Task: estimate the DFT-LDA result for a two-dimensional (2D) nanosheet of Cl6MnRh [C2, no. 5] (1 ML) (remark: doubtful: it includes the strain energy of another functional's geometry).
Answer: formation energy -0.9 eV atom⁻¹

Q: What does r2SCAN meta-GGA give for substitutional germanium on the rhenium site in ReSTe [F-43m, no. 216] (1 in every 16 substituted) (remark: doubtful: the moment doesn't fit the electron count, so bands are partly filled on this k-mesh)?
A: The M_tot per cell is 1.75 Bohr magnetons and the largest on-site spin moment is 0.440 Bohr magnetons.

Q: What does DFT (PBEsol) give for CoLi9Mg2O3 [P-3m1, no. 164]?
A: The magnetic moment per atom is 0.1 μB/atom.

Task: estimate the MACE-MPA-0 (machine-learned potential) result for Al3CuRu [I4mm, no. 107].
Answer: volume per atom 14 Å^3/atom

Q: What does HSE06 hybrid DFT give for Co2Ni2RuSi10 [I4/mmm, no. 139]?
A: The C33 is 256.2 GPa, the C44 is 94.92 GPa and the Hill-averaged Poisson ratio is 0.340.

Q: What does HISS give for a slab cut parallel to the (10-10) plane of PdSe2Zr6 (ca. 13 Å thick, in the ordered crystal's own setting) (remark: doubtful: this k-mesh is coarse for a metal)?
A: The WF is 3.7 eV.

Q: What does DFT (PBEsol) give for the (100) surface of ZrCoPt2 [I4/mmm] (3.9 Å film) (remark: doubtful)?
A: The degree of spin polarisation around EF is -27.41 %.

Q: What does r2SCAN meta-GGA give for substitutional barium on the lanthanum site (site 2 of 2) in Co2La3Ni4 [C2/m, no. 12] (1 in every 9 substituted)?
A: The a-axis lattice constant is 10.84 Å, the b is 3.977 Å, the length of lattice vector c is 8.060 Å, the average distance from the dopant site to its 12 nearest neighbors is 3.183 Å and the volumetric strain based on volume per atom is 1.276 %.